Simulation summary

Within DFT-r2SCAN, a Zr dopant on an In site (Zr_In) in CsCl-type RhIn (Pm-3m, #221) (3.7% Zr) is found to have a mean density of states in a window of roughly ±0.4 eV centred on E_F of 0.496 states/eV per atom.

Within DFT-HSE06, Zr substituting for Ir in A15 Ti3Ir (Pm-3n) (1 in 8) is found to have a mean density of states in a window of roughly ±0.4 eV centred on E_F of 0.872 states/eV per atom.